With r²SCAN linear response, we obtain for BaCoS$_2$ (I$\bar{4}$2d) a magnon bandwidth from linear-response theory of 72 meV, a θ$_{CW}$ (linear response) of -236 K, a spin-wave velocity v$_{sw}$ from linear-response theory of 24.2 km s⁻¹ and a mean-field Néel temperature T_N from linear-response theory of 338 K.
With HSE06, we obtain for Li$_3$Zr$_4$As$_5$ (P$\bar{3}$m1) a computed band gap of 0.00 eV.
With r²SCAN, we obtain for ScVO(BO3) (Pnma) a volume per atom of 10.5 Å³ per atom.
With HSE06, we obtain for Li2MgSiO4 (Pmn21) a computed band gap of 6.78 eV.
Calculations on NbWO$_5$Cl (P2$_1$) with r²SCAN+rVV10 yield a bulk modulus K of 54 GPa.
Calculations on NaBe4N3 (P4/mmm) with r²SCAN yield a computed band gap of 2.89 eV.
With PBE, we obtain for WOsGe (F-43m) a ρ of 14.11 g cm⁻³, an E$_{coh}$ of 6.79 eV atom⁻¹ and a total density of states (TDOS) at E$_F$ of 0.08 per eV per atom.
Calculations on UBN (Cmcm) with PBE yield a net magnetic moment μ of 0.00 Bohr magnetons per atom.
With HSE06, we obtain for TlAuS2 (P4/mbm) a computed direct band gap of 1.27 eV.
With r²SCAN+U, we obtain for tetragonal CrAlSbO6 (No. 102) a formation energy per atom of -2.28 eV atom⁻¹.
Calculations on MgRu$_4$Sn$_3$ (R$\bar{3}$m) with r²SCAN yield a net magnetic moment μ of 0.00 Bohr magnetons per atom.
With r²SCAN, we obtain for BaSrFe$_4$O$_8$ (P2$_1$) a net magnetic moment μ of 0.00 Bohr magnetons per atom.